| crystal | space group | system | functional | result |
|---|---|---|---|---|
| CsCl-type CoGa | - | - | GGA-PBE | mean density of states in a window of roughly ±0.2 eV centred on EF 0.632 states/eV per atom; mean carrier speed at the Fermi energy 2.519 10⁵ m/s |
| LaB6 | Pm-3m | (110) surface, 11.7 Å film | GGA-PBE | mean density of states in a window of roughly ±0.2 eV centred on EF 0.209 states/eV per atom |